LiPaTiSe4 [Imma]; r²SCAN+rVV10; Ti NQCC (absolute value) 19.1 MHz; highest-frequency Ti NQR line 3.91 MHz
ZrCo2Ni [Cmcm]; DFT (r2SCAN); Co NQCC (absolute value) 12.6 MHz; highest-frequency Co NQR line 2.49 MHz; electric field gradient Vzz at Ni 5.66 ×10²¹ V/m²; asymmetry parameter of the electric field gradient at Ni 0.58; Ni NQCC (absolute value) 22.2 MHz; highest-frequency Ni NQR line 11.7 MHz
Cs2UIBr5 [I4mm]; r²SCAN+U; I NQCC (absolute value) 169 MHz; highest-frequency I NQR line 50.7 MHz
Zr4InN [P2/m]; DFT (r2SCAN); N NQCC (absolute value) 0.874 MHz; highest-frequency N NQR line 0.704 MHz
ScTaNb4 [P-1]; DFT (r2SCAN); Ta NQCC (absolute value) 794 MHz; highest-frequency Ta NQR line 164 MHz
La2AlCrO6 [C2/m]; r²SCAN+U; Al NQCC (absolute value) 0.317 MHz; highest-frequency Al NQR line 0.087 MHz; electric field gradient Vzz at Cr -0.23 ×10²¹ V/m²; asymmetry parameter of the electric field gradient at Cr 0.40; Cr NQCC (absolute value) 0.839 MHz; highest-frequency Cr NQR line 0.431 MHz
TiNbGe [I4/mmm]; DFT (r2SCAN); Nb NQCC (absolute value) 21.7 MHz; highest-frequency Nb NQR line 3.48 MHz; electric field gradient Vzz at Ge -3.65 ×10²¹ V/m²; asymmetry parameter of the electric field gradient at Ge 0.00; Ge NQCC (absolute value) 17.3 MHz; highest-frequency Ge NQR line 2.88 MHz
InCrF6 [R-3]; r²SCAN+U; Cr NQCC (absolute value) 1.02 MHz; highest-frequency Cr NQR line 0.512 MHz; electric field gradient Vzz at F 12.3 ×10²¹ V/m²; asymmetry parameter of the electric field gradient at F 0.29
CaLa2SnO [P4/mmm]; r²SCAN+rVV10; La NQCC (absolute value) 47.9 MHz; highest-frequency La NQR line 10.1 MHz; electric field gradient Vzz at Sn -5.64 ×10²¹ V/m²; asymmetry parameter of the electric field gradient at Sn 0.00; electric field gradient Vzz at O 0.59 ×10²¹ V/m²; asymmetry parameter of the electric field gradient at O 0.00
PbInVCl6 [P312]; r²SCAN+U+rVV10; Cl NQCC (absolute value) 15.9 MHz; highest-frequency Cl NQR line 8.90 MHz
Tl2MnI2Br4 [C2/m]; r²SCAN+U+rVV10; Br NQCC (absolute value) 220 MHz; highest-frequency Br NQR line 110 MHz
NiSbO2Cl [P21/m]; r²SCAN+U+rVV10; Sb NQCC (absolute value) 414 MHz; highest-frequency Sb NQR line 122 MHz; electric field gradient Vzz at Cl 10.9 ×10²¹ V/m²; asymmetry parameter of the electric field gradient at Cl 0.13; Cl NQCC (absolute value) 21.5 MHz; highest-frequency Cl NQR line 10.8 MHz
CaMgZn2Al [I-4m2]; DFT (r2SCAN); Mg NQCC (absolute value) 0.696 MHz; highest-frequency Mg NQR line 0.209 MHz; electric field gradient Vzz at Zn 2.24 ×10²¹ V/m²; asymmetry parameter of the electric field gradient at Zn 0.58; Zn NQCC (absolute value) 6.60 MHz; highest-frequency Zn NQR line 1.87 MHz
BaH2S8 [P-1]; r²SCAN+rVV10; H NQCC (absolute value) 0.138 MHz; highest-frequency H NQR line 0.109 MHz
Ti4CoCu [P4/mmm]; DFT (r2SCAN); Cu NQCC (absolute value) 20.9 MHz; highest-frequency Cu NQR line 10.4 MHz
Ba2MgPuO6 [Fm-3m]; r²SCAN+U; Mg NQCC (absolute value) 0.069 MHz; highest-frequency Mg NQR line 0.021 MHz; electric field gradient Vzz at O 3.37 ×10²¹ V/m²; asymmetry parameter of the electric field gradient at O 0.52; O NQCC (absolute value) 2.09 MHz; highest-frequency O NQR line 0.597 MHz
NaBC6H3F5 [P21]; r²SCAN+rVV10; B NQCC (absolute value) 0.216 MHz; highest-frequency B NQR line 0.115 MHz
Ba2LaInO5 [Cmc21]; DFT (r2SCAN); In NQCC (absolute value) 76.6 MHz; highest-frequency In NQR line 12.4 MHz
YFe4Sb2 [P42/mnm]; DFT (r2SCAN); Sb NQCC (absolute value) 140 MHz; highest-frequency Sb NQR line 41.3 MHz
BaAuGa2Ge [I4mm]; DFT (r2SCAN); Ga NQCC (absolute value) 21.2 MHz; highest-frequency Ga NQR line 11.6 MHz; electric field gradient Vzz at Ge -1.38 ×10²¹ V/m²; asymmetry parameter of the electric field gradient at Ge 0.00; Ge NQCC (absolute value) 6.56 MHz; highest-frequency Ge NQR line 1.09 MHz
ordered TlBr0.5Cl0.5 [P4/mmm]; r²SCAN+rVV10; Cl NQCC (absolute value) 0.026 MHz; highest-frequency Cl NQR line 0.013 MHz
VNi14Zn [P4/mmm]; DFT (r2SCAN); Zn NQCC (absolute value) 0.437 MHz; highest-frequency Zn NQR line 0.131 MHz
Li2BaPa2O7 [I4/mmm]; DFT (r2SCAN); Ba NQCC (absolute value) 11.3 MHz; highest-frequency Ba NQR line 5.64 MHz; electric field gradient Vzz at Pa 4.27 ×10²¹ V/m²; asymmetry parameter of the electric field gradient at Pa 0.00
TiCrAs [P-62m]; DFT (r2SCAN); Cr NQCC (absolute value) 6.40 MHz; highest-frequency Cr NQR line 3.21 MHz
CuTiTeO6 [C2/c]; r²SCAN+U; Ti NQCC (absolute value) 40.3 MHz; highest-frequency Ti NQR line 8.21 MHz; electric field gradient Vzz at Te 5.62 ×10²¹ V/m²; asymmetry parameter of the electric field gradient at Te 0.19
CaGeSe2 [P4/mmm]; DFT (r2SCAN); Ge NQCC (absolute value) 2.62 MHz; highest-frequency Ge NQR line 0.437 MHz
Tl2ThI2Br4 [C2/m]; r²SCAN+rVV10; Br NQCC (absolute value) 17.8 MHz; highest-frequency Br NQR line 9.37 MHz
Na2Ni2NpTe4 [C2/m]; r²SCAN+rVV10; Ni NQCC (absolute value) 17.4 MHz; highest-frequency Ni NQR line 9.44 MHz
Y4SnGe2 [I-42d]; DFT (r2SCAN); Ge NQCC (absolute value) 31.6 MHz; highest-frequency Ge NQR line 5.17 MHz
BaSr2F7 [C2/m]; DFT (r2SCAN); Sr NQCC (absolute value) 23.3 MHz; highest-frequency Sr NQR line 3.87 MHz
C12H14Cl2N2 [Pnnm]; r²SCAN+rVV10; Cl NQCC (absolute value) 2.84 MHz; highest-frequency Cl NQR line 1.44 MHz
Pd3Pt3In [P63/m]; DFT (r2SCAN); In NQCC (absolute value) 73.8 MHz; highest-frequency In NQR line 12.3 MHz